Simulation summary

Compound & Space group & System & Functional & Remark & ρ(300 K) [μΩ·cm] \\
\hline
Ti$_3$P & Pm$\bar{3}$n, cubic & - & PBEsol & doubtful & 101.3 \\
Ti$_4$Mo$_3$Ir & Pmmm, orthorhombic & - & PBEsol & - & 22.0 \\
SrHfPd$_2$Al & I$\bar{4}$m2, tetragonal & - & PBEsol & - & 63.8 \\
TaNbCN & Imm2, orthorhombic & - & PBEsol & - & 38.1 \\
Ti3InC2 & P63/mmc & - & PBEsol & - & 13.6 \\
SrMgCu$_2$ & R3m, rhombohedral & - & PBEsol & - & 13.3 \\
TaAg & P4/mmm, tetragonal & - & r²SCAN & - & 15.7 \\
BaAgZn2 & R-3m & - & PBEsol & - & 36.0 \\
PdGaO2 & R-3m & - & r²SCAN & - & 5.6 \\
NbW & Fd-3m & - & r²SCAN & - & 6.0 \\
Zr$_2$As & P$\bar{6}$2m, hexagonal & cell parameters taken from Ti$_2$As & r²SCAN & - & 73.6 \\
MgLaNi$_2$Ga$_2$ & P$\bar{3}$m1, trigonal & - & PBEsol & - & 30.7 \\